First-principles data

With DFT-r2SCAN, we obtain for Co substituting for Ni in Rb2NiBr4Cl2 (I4/mmm) (1 in 4) a substitutional energy of 0.00 eV.

With optB86b-vdW, we obtain for tellurium substituting for iridium (Te_{Ir}) in Ba2IrO4 (No. 139) (1 in 5) (remark: doubtful: it includes the strain energy of another functional's geometry) a substitutional energy of -0.99 eV.

With DFT-HSE06, we obtain for aluminum substituting for tungsten (Al_{W}) in WP2 (No. 36) (1 in 12) a substitutional energy of 2.19 eV.

With DFT-HSE06, we obtain for Pb substituting for In (site 3 of 3) in InAlP2 (Pm) (1 in 6) (remark: doubtful: it includes the strain energy of another functional's geometry) a substitutional energy of 1.86 eV.

With PET-MAD-S 1.6 (machine-learned potential), we obtain for Nb substituting for Ta in TaWN (P4/nmm) (1 in 8) a substitutional energy of -0.16 eV.

With AM05, we obtain for germanium substituting for tin (Ge_{Sn}) (site 4 of 4) in SrMg2Sn4 (No. 2) (1 in 16) (remark: doubtful: it includes the strain energy of another functional's geometry) a substitutional energy of 0.05 eV.

With DFT-PBEsol, we obtain for germanium substituting for indium (Ge_{In}) in damiaoite (PtIn2) (1 in 16) a substitutional energy of 0.34 eV.

Calculations on niobium substituting for vanadium (Nb_{V}) in TiVMo6 (No. 123) (1 in 4) with r2SCAN+SOC yield a substitutional energy of 0.11 eV.

Calculations on phosphorus substituting for tellurium (P_{Te}) in Pt2Te (No. 194) (1 in 8) with DFT-PBEsol yield a substitutional energy of -0.19 eV.

Calculations on Hf substituting for Nb in TiNbGaC (P-6m2) (1 in 8) with DFT-r2SCAN yield a substitutional energy of -0.27 eV.

With vdW-DF-cx, we obtain for bismuth substituting for cadmium (Bi_{Cd}) in K2CaCdSb2 (No. 115) (1 in 4) (remark: doubtful: it includes the strain energy of another functional's geometry) a substitutional energy of 1.21 eV.

With DFT-PBEsol, we obtain for aluminum substituting for tin (Al_{Sn}) (site 3 of 3) in BaSn3S4 (No. 6) (1 in 12) a substitutional energy of 0.15 eV.